| Compound | Space group | System | Theory | Remark | Result | measured |
|---|---|---|---|---|---|---|
| Ga3AlN3As | P3m1 | - | PBEsol | doubtful | density of electronic states g(E) within roughly 0.4 eV on either side of the Fermi level 0.114 states/eV per atom | - |
| Ni2CuSn | Ama2 | - | PBEsol | - | formation energy per atom -0.16 eV per atom | - |
| ZrNi4As2 | P4_2/mnm | (001) surface, 3.7 Å thick | PBEsol | - | density of electronic states g(E) within roughly 0.2 eV on either side of the Fermi level 1.013 states/eV per atom | - |
| HfSnGe2O8 | Cmm2 | - | HSE06@PBE | - | calculated largest Eg near the Fermi energy 3.666 eV; calculated electronic gap between occupied and empty levels 3.666 eV | - |
| AgO4I | I4_1/a | (001) surface, 5.8 Å thick | PBEsol | - | CBM depth below vacuum 6.78 eV | - |
| Mg2Ag | - | (001) film, about 10 Å thick, with Li for the outermost Mg | r2SCAN | doubtful | density of electronic states g(E) within roughly 0.2 eV on either side of the Fermi level 0.325 states/eV per atom | - |
| hexagonal GaTe | - | - | r²SCAN+D3(BJ) | doubtful: it includes the strain energy of another functional's geometry | formation energy per atom -0.42 eV per atom | GaTe (C2/m): formation enthalpy = -78.8 kJ/mol (298 K, calorimetry) |
| ordered In0.5AlGa0.5O3 | R3 | - | r2SCAN | - | arithmetic mean of the Voigt and Reuss shear moduli 116.1 GPa; E_Hill 295.9 GPa; elastic stiffness constant C11 420.9 GPa; elastic stiffness constant C12 172.1 GPa; elastic stiffness constant C13 112.4 GPa; elastic stiffness constant C33 347.6 GPa | - |
| ordered Na0.5Li0.5YSe2 | C2/m | (010) surface, 8.1 Å thick | MACE-MPA-0 (machine-learned potential) | - | surface energy per unit area 0.67 J m-2 | - |
| WSSe | Imm2 | two-dimensional structure, 1-layer slab | PBE | - | CBM depth below vacuum 3.63 eV | - |
| Zr2CS MAX phase | P63/mmc | Hf substituting for Zr, 1 in 16 | r²SCAN+rVV10 | doubtful: it includes the strain energy of another functional's geometry | ΔE_sub 0.09 eV | - |
| Cu3Al2InO6 | C2/m | - | PBEsol | - | average distance d_avg from In to the 6 nearest atoms 2.156 angstrom; average distance d_avg from Al to the 6 nearest atoms 1.930 angstrom | - |